gas-phase dissociative electron attachment e⁻ + Hf(EtCp)(NMe2)3 → Hf(EtCp)(NMe2)2⁻ + NMe2 by B2GP-PLYP-D3(BJ)//ωB97X-D3(BJ) (remark: not checked against measurements) → thermochemical threshold energy at 0 K 3.78 eV
dissociation of adsorbed Ir(CH2CHCH2) into adsorbed Ir(CH2CCH2) and H on Ir(211) by optB88-vdW//rev-vdW-DF2 (remark: the same calculation in rev-vdW-DF2 missed its lab check) → activation barrier from the adsorbed reactant 0.79 eV
ScGe (Cmcm), r2SCAN structure, axes c < a < b by HSE06 + Boltzmann transport with a constant mean free path (remark: the same calculation in r2SCAN missed its lab check; so anisotropic that a polycrystal's value can lie far from the mean) → apparent carrier density from the size of the mean Hall coefficient at 295 K 2.40 ×10²² cm⁻³, Hall mobility at 295 K per nm of mean free path 1.64 cm²/(V s)
SiO2(101) (α-cristobalite, 4.9 single silanols/nm²), band of the O-C stretch of CH3 bonded to O (mixed with the Hf-O stretch of O bonded to C and Hf; the highest in wavenumber of 3 such; one mode per cell) at the reacting site after the step O-H* + Hf(OMe)4 → O-Hf(OMe)3* + MeOH, simulation cell of 1.6 nm² by r²SCAN+rVV10 (remark: the product may have lower forms) → mean length of the stretching bonds 1.397 Å, Cartesian force constant between the bond's two atoms (along the bond) 23.3 eV/Å², share of the named motion in the band 65 %
amorphous InGaZnO4, In atom (bonded to 6 O; 3.88 Å from the defect) at an O vacancy holding one H (charge +1; as H on metal; the missing O was bonded to 2 Ga and 1 Zn; nearest metals Ga at 1.8 Å, Zn at 1.8 Å, Ga at 2.9 Å, Zn at 3.8 Å and Ga at 3.9 Å) by HSE06 on r²SCAN geometries (remark: such values missed their lab check, which had only other elements; a learned potential made the glass) → quadrupole coupling C_Q of ¹¹⁵In -239 MHz
a-HfO2 with an OH site density of 6.7 sites/nm², tetrakis(dimethylamido)hafnium adsorbed on a full inhibitor layer of chlorotrimethylsilane (bound by SiMe3Cl + H* → SiC3H9* + HCl; 2.5 per nm²), supercell area of 1.19 nm² by transition-state theory on r²SCAN+rVV10 (remark: not checked against measurements; one patch of a glass that a learned potential made; with estimated vibrations) → Arrhenius activation energy of molecular desorption (250 °C) 0.79 eV, log10 of the prefactor of molecular desorption in s⁻¹ (250 °C) 19.1, log10 of the rate constant of molecular desorption in s⁻¹ (150 °C) 9.6, log10 of the rate constant of molecular desorption in s⁻¹ (250 °C) 11.4, log10 of the rate constant of molecular desorption in s⁻¹ (350 °C) 12.7
Al-doped monoclinic Hf0.5Zr0.5O2 (P21/c) with Al on 6.25% of cation sites and charge-compensating vacancies on 1.56% of O sites, on a (111) polar-phase template at +2% epitaxial strain, in its own energetically favored orientation, one Hf15Zr15Al2O63 quasirandom configuration by DFT (r2SCAN) (remark: not checked against measurements) → energy relative to the polar Pca21 film 5.7 meV per formula unit
NbCp2 adsorbed on Si-terminated NbSi2(10-12) by rev-vdW-DF2 → shortest bond from adsorbate Nb to surface Si 2.57 Å, shortest bond from adsorbate Nb to surface Nb 2.93 Å, shortest bond from adsorbate C to surface Si 1.97 Å, shortest bond from adsorbate C to surface Nb 2.46 Å, longest C-C bond length within the adsorbate 1.50 Å, longest Nb-C bond length within the adsorbate 2.50 Å
a shorted capacitor of tetragonal (P4mm) BaTiO3 (001) between SrO-ended SrRuO3(001) electrodes, 17 cation planes thick, ending in TiO2, cubic perovskite SrRuO3 strained to fit the film, abrupt single-domain model, with Zr in place of all the outermost cations at its top interface, polarized away from the top interface by spin-polarized r²SCAN+rVV10 on geometries relaxed without spin (remark: the same calculation in HSE06 missed its lab check; a band edge is near the Fermi level in r2SCAN+rVV10, so carriers may spill into the film) → electron barrier (interface that the polarization points away from) 0.85 eV, electron barrier (interface that the polarization points toward) 0.24 eV, hole barrier (interface that the polarization points away from) 1.37 eV, hole barrier (interface that the polarization points toward) 1.98 eV
gaseous tetrakis(ethylmethylamido)titanium (Ti(NEtMe)4), C atom (bonded to 3 H and C; one of 4 alike), free molecule by PBEsol ΔSCF on r²SCAN+rVV10 geometries → core-level C 1s binding energy (from the vacuum level, calibrated to one measured line) 290.00 eV, core-level C 1s binding-energy shift (relative to C bonded to 4 H in gaseous CH4) -0.84 eV
the reaction Rh(CH2CHCH2)(CO)2(g) + 1/4 N2H4(g) → Rh(s) + CH3CHCH2(g) + 2 CO(g) + 1/4 N2(g) by ωB97M-V with measured sublimation enthalpies (remark: this method missed its lab check) → reaction enthalpy at 298 K -0.66 eV
tetragonal LaRuSi3 (I4mm, no. 107), structure optimized with r2SCAN by r²SCAN + spin-orbit coupling → product ρλ of resistivity and mean free path (constant mean free path, along a) 20.8 ×10⁻¹⁶ Ω m², product ρλ of resistivity and mean free path (constant mean free path, along c) 12.4 ×10⁻¹⁶ Ω m², product ρλ of resistivity and mean free path (constant mean free path, from the conductivity's mean over directions) 17.0 ×10⁻¹⁶ Ω m²
gas-phase reaction VO(NMe2)3 → V(O)H(NMe2)2 + MeN=CH2 by ωB97M-V//PBE0-D3(BJ) (remark: not checked against measurements) → activation enthalpy at 298 K (one step) 209.3 kJ/mol, Gibbs energy of activation at 298 K and 1 bar (one step) 209 kJ/mol, Gibbs energy of activation at 500 K and 1 bar (one step) 208 kJ/mol, Gibbs energy of activation at 700 K and 1 bar (one step) 208 kJ/mol
H3PO4-mediated Si–N bond cleavage in the Si(NH2)2F-NHSiH3 cluster model of SiN_x in water, extra explicit waters: 3, etchant: 1 M, mechanism: associative by LC-ωPBE-D3(BJ)/SMD//B3LYP-D4 (remark: this method missed its lab check; the change with temperature is unreliable; probably overstates the barrier, as another protonated group would leave first; ωB97M-V's Si-N barriers are far below those from measured etch rates) → log10 of the Eyring rate per bond in s⁻¹ (80 °C, 1 mol/L of etchant) 8.1, log10 of the Eyring rate per bond in s⁻¹ (160 °C, 1 mol/L of etchant) 9.0
isolated neutral H–Co atom pair, for the lowest-energy unrestricted determinant found by scalar-relativistic r²SCAN → net number of unpaired spins (0.6 Å apart) 2, net number of unpaired spins (0.7 Å apart) 2, net number of unpaired spins (0.8 Å apart) 2, net number of unpaired spins (0.9 Å apart) 2, net number of unpaired spins (1 Å apart) 2, net number of unpaired spins (1.1 Å apart) 2
the aqueous cleavage of the Si-O bond of Si(OH)3-OGa(OH)2(H2O) (a cluster model of a silicate of Ga) by OH⁻, 3 further explicit waters, etchant at 1 mol/L, associative path by ωB97M-V/C-PCM//B3LYP-D4 (remark: this method missed its lab check; the metal has fewer neighbors than in many solids, so may react far more easily than its film; the metal may hold too few waters; forms with a further bridge, which can be much lower, were left out) → Gibbs energy barrier at 25 °C (largest rise from the reactants or any minimum reached first) 108.5 kJ/mol, log10 of the Eyring rate per bond in s⁻¹ (25 °C, 1 mol/L of etchant) -6.2
W (110), bare, reaction [C5H7O2]* + MoCl5 → Cl* + [C5H7O2]MoCl4* at a full inhibitor layer of acetylacetone (enol) (bound by Hacac → C5H7O2* + ½ H2; 2.7 per nm²), supercell area of 1.48 nm² by rev-vdW-DF2//r²SCAN+rVV10 (remark: not checked against measurements; other bonds change too) → reaction energy (from the separated reactants to the adsorbed products) -1.41 eV
BN (F-43m), O on N's site next to O on N's site, in its lowest form at each charge by DD-r²SCAN (remark: the pair may not be bound; not checked against measurements) → relaxation volume (charge +2, Fermi level at the valence band top) 1.2 Å³, relaxation volume (charge +2, Fermi level at the conduction band bottom) 2.4 Å³, slope of the formation energy with tensile biaxial strain in the (001) plane (charge +2, Fermi level at the valence band top, minimum over orientations) -51 meV/%, slope of the formation energy with tensile biaxial strain in the (001) plane (charge +2, Fermi level at the valence band top, maximum over orientations) -49 meV/%, slope of the formation energy with tensile strain under uniaxial stress along [110] (charge +2, Fermi level at the valence band top, minimum over orientations) -31 meV/%, slope of the formation energy with tensile strain under uniaxial stress along [110] (charge +2, Fermi level at the valence band top, maximum over orientations) -21 meV/%
trigonal ditantalum nitride (P-3m1, no. 164), structure optimized with r2SCAN by LAK + Boltzmann transport with a constant mean free path (remark: not checked against measurements) → transverse orbital magnetoresistance Δρ/ρ (averaged over three axes, with field times mean free path at 100 T nm) 1.5 %, transverse orbital magnetoresistance Δρ/ρ (averaged over three axes, with field times mean free path at 1000 T nm) 32 %, longitudinal orbital magnetoresistance Δρ/ρ (averaged over three axes, with field times mean free path at 100 T nm) 0.66 %, longitudinal orbital magnetoresistance Δρ/ρ (averaged over three axes, with field times mean free path at 1000 T nm) 15 %
the aqueous cleavage of the Si-Cl bond of SiH(SiH3)2-Cl (a cluster model of silicon after a halogen's etch) by F⁻, 3 further explicit waters, etchant at 1 mol/L, associative path by PBE0-D3(BJ)/SMD//B3LYP-D4 (remark: this method missed its lab check; no saddle was found, so a constrained structure stands in for it; in ωB97M-V/SMD it lies below a neighboring minimum, so is no barrier from that side) → Gibbs energy of the first transition state relative to the separated reactants (Si-F forms, 25 °C) 32.6 kJ/mol
protolysis reaction MoCl5(g) + CH3CH(CH3)OH(g) → Mo(CH3CH(CH3)O)Cl4(g) + HCl(g) by transition-state theory with Eckart tunneling on r²SCAN-D4//ωB97X-D3(BJ) (remark: the same calculation in ωB97M-V missed its lab check on rates) → log10 of the rate constant in cm³ molecule⁻¹ s⁻¹ (100 °C, high-pressure limit) -13.1, log10 of the rate constant in cm³ molecule⁻¹ s⁻¹ (200 °C, high-pressure limit) -13.7, log10 of the rate constant in cm³ molecule⁻¹ s⁻¹ (300 °C, high-pressure limit) -14.0, log10 of the rate constant in cm³ molecule⁻¹ s⁻¹ (400 °C, high-pressure limit) -14.2
loss of OH from HfF(OH)2 to give HfF(OH) in the gas phase by B2GP-PLYP-D3(BJ)//ωB97X-D3(BJ) (remark: not checked against measurements) → bond dissociation energy at 0 K 5.49 eV
the gas-phase reaction SiCl2(py) → SiCl2 + pyridine, py: pyridine by ωB97M-V//PBE0-D3(BJ) (remark: not checked against measurements) → bond dissociation enthalpy at 298 K 99.0 kJ/mol, Gibbs energy of reaction at 298 K and 1 bar 50 kJ/mol, Gibbs energy of reaction at 500 K and 1 bar 16 kJ/mol, Gibbs energy of reaction at 700 K and 1 bar -18 kJ/mol
amorphous multicomponent oxide with In, Ga and Zn cations in a mole ratio of 5:1:6, Zn atom (bonded to 4 O at 1.92 to 2.08 Å), pristine, quenched model 2 by HSE06 on r²SCAN geometries (remark: such values missed their lab check; a learned potential made the glass) → quadrupole coupling C_Q of ⁶⁷Zn -23.5 MHz